First-principles data

the gas-phase dissociative ionization e⁻ + Zn(OSiMe3) → Zn + OSiMe3⁺ (rearranged) + 2 e⁻ by CCSD(T)//ωB97X-D3(BJ) (remark: not checked against measurements) -> thermochemical threshold at 0 K 8.22 eV
two-atom system of uncharged Y and Zr in free space, lowest electronic state found, classical scattering by the repulsive part of the potential, Y striking Zr at rest, by laboratory energy by scalar-relativistic r2SCAN (remark: not checked against measurements) -> nuclear stopping cross section at 197 eV 482 eV Å², nuclear stopping cross section at 592 eV 918 eV Å², nuclear stopping cross section at 1975 eV 1640 eV Å², nuclear stopping cross section at 5924 eV 2540 eV Å²
non-crystalline In–Ga–Zn oxide with [In]:[Ga]:[Zn] = 1:1:4, O atom (bonded to 1 In and 3 Zn at 1.96 to 2.11 Å) (the lower in coupling of 2 such), defect-free, quenched sample 4 by HSE06 on r2SCAN geometries (remark: such values missed their lab check; a learned potential made the glass; the sign means little, as η is near 1) -> NQCC C_Q for ¹⁷O -2.42 MHz
amorphous In-Zn oxide (In:Zn = 1:5), O atom (bonded to 1 In and 2 Zn at 1.93 to 2.08 Å), defect-free, quenched sample 1 by r2SCAN with semicore states (remark: such values missed their lab check; a learned potential made the glass; the sign means little, as η is near 1) -> NQCC C_Q for ¹⁷O -4.73 MHz
amorphous InZnO_x (In/Zn = 1/3), In atom (bonded to 6 O at 2.09 to 2.40 Å), defect-free, quenched sample 1 by r²SCAN (remark: such values missed their lab check, which had only other elements; a learned potential made the glass) -> C_Q (e²qQ/h) of ¹¹⁵In 285 MHz, quadrupolar asymmetry parameter η_Q 0.32
reaction SiCl* → Cl* + Si* on Si-terminated tetragonal MoSi2(112) precovered with 4.8 Si per nm², 1.24 nm² cell by rev-vdW-DF2 (remark: this method missed its lab check on clean surfaces' barriers; an adsorbed state may be short-lived; the barrier may be far too high, as the path may not begin at the reactant's lowest pose; the surface itself rearranges; a lower path, on which other bonds change too, may exist) -> reverse activation barrier from the separately adsorbed products 1.13 eV
IGZO (P2/m, monoclinic), substitutional Mn impurity at the Ga site, with its cations ordered, in its lowest form at each charge by HSE06 (remark: not checked against measurements) -> relaxation volume in charge state 0 0.3 Å³
clean Cu(111) surface, reaction RuO4 → RuO3* + O* at a full inhibitor layer of 1,3-dimethylimidazol-2-ylidene (bound by IMe → C5H7N2* + ½ H2; 3.4 per nm²), 1.48 nm² cell, gas at 10 Pa by transition-state theory on rev-vdW-DF2//r2SCAN+rVV10 (remark: not checked against measurements; the inhibitors move aside, over an unknown barrier; the product can fall back, so it assumes a further step that takes 1 s; with estimated vibrations) -> common logarithm of the net per-site reaction rate in s⁻¹ at 150 °C, competition from other reactions ignored -3.7, common logarithm of the net per-site reaction rate in s⁻¹ at 250 °C, competition from other reactions ignored -2.8, common logarithm of the net per-site reaction rate in s⁻¹ at 350 °C, competition from other reactions ignored -2.3
Σ13 (31-40) twin boundary in WC-type WC by PBEsol + Landauer transport (remark: the same calculation in r2SCAN missed its lab check on pure metals' clean boundaries) -> resistance-area product 17.2 fΩ m², electron reflection coefficient R (mean) 83.8 %, area-normalised Landauer conductance, G/A 0.04860 ×10¹⁵ S/m²
Si(111) covered by 1 ML H (one per top Si atom), etch step (*Si)GeCl3 + Cl(g) → *Si• + GeCl4(g) (Cl• breaking the last Ge-Si back bond, from the Ge side), 1.15 nm² cell by RPBE//r2SCAN+rVV10 (remark: not checked against measurements; its electronic state is in doubt) -> E_des of the gaseous product -0.24 eV
amorphous SiO2 with 4.1 OH per nm², etch step (*O)2SiCl2 + HCl(g) + H2O(g) → (*O)SiCl3 + *OH + H2O(g) (HCl breaking the Si-O back bond, with H2O as the proton's relay; once the site has reacted with 1 HCl), at the Si that starts bonded to O at 1.60, O at 1.61, Cl at 2.02 and Cl at 2.04 Å, whose 1.61 Å bond breaks, 1.45 nm² cell by r2SCAN+rVV10 (remark: one patch of a glass that a learned potential made; one site of one small amorphous model; the surface is metastable, as it has a lower form) -> E_HOMO − E_vac of the slab before reaction -7.97 eV, lowest unoccupied orbital energy of the initial slab on the absolute vacuum scale -1.63 eV, slab HOMO energy vs. vacuum after reaction, with any gas-phase product removed -8.08 eV, slab LUMO energy vs. vacuum after reaction, with any gas-phase product removed -1.67 eV
nitrogen-on-oxygen substitutional defect in amorphous indium-gallium-zinc oxide (In:Ga:Zn molar ratio of 3:2:1), at an O site originally bonded to Zn at 2.01 Å, In at 2.04 Å, In at 2.10 Å, Fermi level at the conduction band minimum, against ½N2 and ½O2 by HISS (remark: a learned potential made the glass; not checked against measurements, and a related check on crystals missed; a single hole may be bound too weakly; one site in one model) -> defect formation energy E^f[X^q] for q = 0 4.63 eV
WF + NH2 dissociation channel of the isolated WF(NH2) molecule by PBE0-D3(BJ)//ωB97X-D3(BJ) (remark: not checked against measurements; a ground state's spin is unsure) -> D_0 4.17 eV
gas-phase dissociative ionization e⁻ + SiEtF2 → SiF2⁺ + C2H5 + 2 e⁻ by ωB97M-V//ωB97X-D3(BJ) (remark: not checked against measurements) -> thermochemical threshold at 0 K 12.24 eV
layer of CHC adsorbed on the (001) face of beta-Mo2N terminated by both molybdenum and nitrogen, 1.08 nm² cell by RPBE//rev-vdW-DF2 (remark: not checked against measurements; the surface itself rearranges; a forced packing, past saturation) -> average formation energy per adsorbate at a coverage of 13.0 nm⁻², relative to gas-phase CH4 and H2 4.60 eV
t-HfO2:Er (P42/nmc) with 6.25% Er on the cation sublattice and 1.56% charge-compensating V_O on the O sublattice, clamped to the polar phase's (001) plane at 0% biaxial strain, in its own lowest orientation, one quasi-random Hf30Er2O63 cell by r2SCAN+rVV10 (remark: the tetragonal cell is distorted, and is tetragonal only on average) -> density (ρ) 10.378 g/cm^3, effective polar phonon wavenumber 215 cm⁻¹
clean Mo(110) surface, tricarbonyl(cycloheptatriene)molybdenum adsorbed on a full inhibitor layer of aniline (bound by aniline → C6H6N* + ½ H2; 2.6 per nm²), 1.54 nm² cell by rev-vdW-DF2//r2SCAN+rVV10 (remark: not checked against measurements; its electronic state is in doubt) -> molecular adsorption energy (negative if bound) -0.62 eV
CH3CHNCH3(ads) on RhAl(110) with Al/Rh termination by rev-vdW-DF2 -> d_min(C–Rh), adsorbate C to surface Rh 2.16 Å, d_min(N–Al), adsorbate N to surface Al 1.93 Å, d_min(N–Rh), adsorbate N to surface Rh 2.24 Å, r(C–C) within the adsorbate 1.52 Å, maximum C-N bond length within the adsorbate 1.47 Å
gas-phase reaction AlHI2 → AlI + HI by r2SCAN+rVV10//PBE0-D3(BJ) (remark: the same calculation in ωB97M-V missed its lab check on main-group barriers) -> activation enthalpy ΔH‡ at 298 K, one step 222.3 kJ/mol
Pca2₁ Hf0.5Zr0.5O2 with 6.25% La on cation sites, compensated by vacancies on 1.56% of O sites, stress-free, one quasi-random Hf15Zr15La2O63 cell by r2SCAN+rVV10 -> mean Bader net atomic charge on lanthanum 2.14 e, mean Bader net atomic charge on hafnium 2.73 e, mean Bader net atomic charge on zirconium 2.68 e, mean Bader net atomic charge on oxygen -1.36 e
bilayer heterostructure of H-WSTe atop MoSe2 (stacking sequence AbA CaC, S-W-Te with S at the interface), sites lettered from the bottom, anions in capitals, strained to a common lattice by HSE06-D3(BJ) on r2SCAN+rVV10 geometries (remark: not checked against measurements) -> potential step (top vacuum minus bottom vacuum) 1552.2 mV
gas-phase reaction La(vinyl)3 → La(vinyl)2 + vinyl by CCSD(T)//PBE0-D3(BJ) (remark: not checked against measurements; the program warned about an electronic state) -> bond dissociation energy at 298 K (as an enthalpy) 326.6 kJ/mol
gaseous BH2(NEt2), name: (diethylamino)borane by PBE0-D3(BJ)//ωB97X-D3(BJ) (remark: not checked against measurements) -> AIE 8.74 eV
migration of the Al self-interstitial along the Σ5 (210)[001] STGB in CsCl-type NiAl by RPBE (remark: not checked against measurements; a path might leave an antisite behind; may depend on the cell's width; the defect's lowest form includes an antisite, and might come apart) -> excess migration barrier over bulk for the easiest direction 0.54 eV, migration barrier in the easiest direction minus the bulk's, plus the segregation energy -3.02 eV
gas-phase dissociative ionization e⁻ + IrMe(CO)4 → IrMe(CO)3⁺ + CO + 2 e⁻ by ωB97M-V//ωB97X-D3(BJ) (remark: not checked against measurements; far from the other functionals) -> thermochemical threshold at 0 K 9.07 eV
a-Ga2O3, O atom (bonded to 3 Ga at 1.89 to 1.94 Å), defect-free, quenched sample 1 by r²SCAN (remark: such values missed their lab check; a learned potential made the glass) -> NQCC C_Q for ¹⁷O 5.55 MHz, quadrupolar asymmetry parameter η_Q 0.60
t-ZrO2:Tm (P42/nmc) with 12.5% Tm on the cation sublattice and 3.12% charge-compensating V_O on the O sublattice, stress-free, one quasi-random Zr28Tm4O62 cell by r2SCAN+rVV10 (remark: this method missed its lab check) -> tr(ε^S)/3 (static, relative) 33.1, smallest principal component of the clamped static dielectric tensor 24.5, intermediate principal static dielectric constant (strain-clamped) 36.5, largest principal low-frequency dielectric constant, clamped (fixed strain) 38.2
coincidence interface of Cu(111) with Mo(110), matched at 10:8 surface cells, rotated by 5.3°, Mo strained by 0.3% and -1.7% by RPBE (remark: the same calculation in r2SCAN missed its lab check; an idealized interface) -> interfacial adhesion energy 2.85 J/m²
4H-silicon carbide, Pt interstitial, in its lowest form at each charge by HSE06 (remark: it may have changed its form; not checked against measurements) -> CTL (+1/0) referenced to the valence band edge, +2% in-plane biaxial strain on (001) 0.821 eV
the transition state of the gas-phase protolysis Ti(N(CH3)2)4 + N2H4 → Ti(N(CH3)2)3(NH2NH) + HN(CH3)2, singlet path by ωB97X-D3(BJ) -> imag. freq. (abs. value) 1082 cm⁻¹, Hirshfeld partial charge summed over the first reactant's atoms -0.14 e
Si_Ti in the TiN(001)/m-HfO2(010)/TiN(001) stack, in the electrode's outer plane at interface 1, at a site bonded to 5 N + 1 O, 9.4×10¹³ per cm² by PBEsol (remark: one site in one model; only its sign was checked against measurements) -> electron barrier shift (positive for an increase in effective work function) -0.08 eV
(100) LiF, reaction Li* + F* + Zn(C2H5)2(g) → Li vacancy + Li(C2H5)(g) + ZnF(C2H5)(g) at a top Li atom (originally bonded to 5 F), 1.18 nm² cell by rev-vdW-DF2//r2SCAN+rVV10 (remark: r2SCAN+rVV10 missed its lab check on which materials etch) -> net reaction energy per atom removed 5.32 eV